Computed values

Formula  Case  Functional  Remark  net spin moment, q = 0 [μB]  Shortest bond length of the Br atom, to Ga, charge state 0 [Å]  Intrinsic atomic orbital (IAO) partial charge of Br in charge state 0 [e]
Ga dangling bond with three N back-bonds plus an added Br atom near the interface between SiO2 and the polar faces of GaN  d = 0.7 Å into GaN, interface 1: Ga-polar GaN(0001)/SiO2  HSE06  one site in one model; the passivant doesn't stay bonded at the defect; the defect moves or rebonds away from this site  0.00  2.402  -0.02